First-principles data

Within HSE06 + one-dimensional multiphonon theory, the Au interstitial (Au(i)) in 4H-SiC (total magnetization (μB): 0 for q = +1, 1 for q = 0, metastable minimum for q = +1) (remark: one charge is never the lowest (negative U); depends on where the coupling is taken; such values missed their lab check badly, and real capture can be far faster) is found to have a direct nonradiative multiphonon hole capture cross section at room temperature, initial charge state 0 of 5.4e-22 cm², a direct nonradiative multiphonon hole capture cross section at T = 150 K, initial charge state 0 of 1.6e-22 cm², a direct nonradiative multiphonon hole capture cross section at T = 450 K, initial charge state 0 of 1.9e-21 cm², a Cp (300 K, direct multiphonon capture, defect charge q = 0 before capture) of 4.9e-15 cm³/s and an activation energy of the hole capture cross section near 300 K for charge state 0 of 0.07 eV.

Rh on Ga's site in wurtzite GaN (P63mc) (net spin 2 μB at charge 0 and 3 μB at charge -1) was studied in HISS + one-dimensional multiphonon theory with HSE06 coupling (remark: such values missed their lab check badly, and real capture can be far faster), where its direct multiphonon-emission cross section for conduction-band electron capture at room temperature, q = 0 equals 6.6e-20 cm².

Within DD-r²SCAN + one-dimensional multiphonon theory with HSE06 coupling, As substituting for Hf (As(Hf)) in m-HfO2 (overall spin moment 1 μB when the defect charge is -2, 0 μB when it is -3) (remark: one charge is never the lowest (negative U); the same atoms are lower as another defect; such values missed their lab check badly, and real capture can be far faster) is found to have a direct multiphonon-emission cross section for conduction-band electron capture at room temperature, q = -2 of 3e-18 cm².

Within HSE06 + one-dimensional multiphonon theory, C substituting for O (C(O)) in monoclinic Ga2O3 (O site with 3 Ga ligands, mean bond length 1.91 Å, net spin moment 0 μB when the charge is +4 and 1 μB when it is +3, metastable geometry at charge +4) (remark: it has rearranged away from the named sites; one charge is never the lowest (negative U); an unsure charge correction; from an extrapolated curve; near or past the s-wave limit, so it only shows fast capture; such values missed their lab check badly, and real capture can be far faster) is found to have a direct multiphonon-emission cross section for conduction-band electron capture at room temperature, q = +4 of 1.1e-13 cm², a direct multiphonon-emission cross section for conduction-band electron capture at 150 K, q = +4 of 1.5e-13 cm², a direct multiphonon-emission cross section for conduction-band electron capture at 450 K, q = +4 of 1.1e-13 cm², an electron capture coefficient Cn at room temperature by direct multiphonon capture, initial charge state +4 of 2.5e-06 cm³/s and a thermal activation energy of σn near 300 K, electron capture at q = +4 of 0.00 eV.

Os substituting for Si (Os(Si)) in β-Si3N4 (P63/m) (overall spin moment 0 μB when the defect charge is 0, 1 μB when it is -1) was studied in HSE06 + one-dimensional multiphonon theory (remark: from an extrapolated curve; depends on where the coupling is taken; such values missed their lab check badly, and real capture can be far faster), where its direct multiphonon-emission cross section for conduction-band electron capture at room temperature, q = 0 equals 6e-21 cm², its direct multiphonon-emission cross section for conduction-band electron capture at 150 K, q = 0 equals 2.4e-21 cm², its direct multiphonon-emission cross section for conduction-band electron capture at 450 K, q = 0 equals 2.1e-20 cm², its electron capture coefficient Cn at room temperature by direct multiphonon capture, initial charge state 0 equals 8.3e-14 cm³/s and its thermal activation energy of σn near 300 K, electron capture at q = 0 equals 0.06 eV.

Li on Zn's site in InGaZnO4 (P2/m) (with its cations ordered, net spin 2 μB at charge +1 and 1 μB at charge 0) was studied in HISS + one-dimensional multiphonon theory with HSE06 coupling (remark: from an extrapolated curve; such values missed their lab check badly, and real capture can be far faster), where its direct nonradiative multiphonon hole capture cross section at room temperature, initial charge state 0 equals 2.3e-15 cm².

The H interstitial (H(i)) in alpha-quartz SiO2 (overall spin moment 1 μB when the defect charge is 0, 0 μB when it is -1) was studied in HISS + one-dimensional multiphonon theory with HSE06 coupling (remark: one charge is never the lowest (negative U); one vibration describes it poorly; from an extrapolated curve; other routes probably dominate; such values missed their lab check badly, and real capture can be far faster), where its direct nonradiative multiphonon hole capture cross section at room temperature, initial charge state -1 equals 1.3e-22 cm².

The Se-H pair (Se(Si)–H(i)) in diamond cubic Si (Fd-3m) (overall spin moment 0 μB when the defect charge is +1, 1 μB when it is 0) was studied in r²SCAN + one-dimensional multiphonon theory with HSE06 coupling (remark: depends on the cell's size; near or past the s-wave limit, so it only shows fast capture; such values missed their lab check badly, and real capture can be far faster), where its direct multiphonon-emission cross section for conduction-band electron capture at room temperature, q = +1 equals 9e-14 cm².